First-principles data

Compound & Symmetry & Case & Method & Remark & Result \\
\hline
S1 Se1 V1 & P3m1, No. 156 & sheet, 1L & PBE+D3(BJ) & doubtful & cleavage energy 0.6 J/m² \\
NaBiS$_2$ (sodium bismuth sulfide) & Fdd2, No. 43 & (100) slab, 9.9-Å-thick slab & GGA-PBEsol & - & surface energy 0.6 J/m² \\
As1 Ir2 S2 Sb1 & P2$_1$, No. 4 & Sn$_{Sb}$ center, sublattice concentration 1/4 & GGA-PBE & doubtful: it includes the strain energy of another functional's geometry & substitution energy 0.9 eV \\
Cd3 Mg1 S2 Te2 & R3m, No. 160 & (11$\bar{2}$0) slab, 4.3-Å-thick slab & GGA-PBEsol & - & ionization potential 5.8 eV \\